DFT results

With GW (G0W0 from LDA), we obtain for AlF3 [Pm-3m] (+1.5% uniaxial strain along [001]) a calculated minimum direct band gap of 13.21 eV. When unstrained AlF3 (R-3c) is measured, the band gap is 11.0 eV (approximate value).
With HSE06+D3(BJ), we obtain for a 2D sheet of bismuth tellurium chloride (BiTeCl) (uniaxial strain of +1.6% parallel to the shortest primitive vector, no Poisson relaxation) (remark: doubtful) an electron affinity (EA) of 3.98 eV.
Calculations on zirconium chloride (ZrCl$_4$) [No. 13] (+2.4% (010) biaxial strain) with HSE06@PBE yield a calculated band gap of 5.19 eV.
With PBE+U, we obtain for ZnPbS$_2$ [No. 156] an average volume per atom of 26.4 A^3/atom.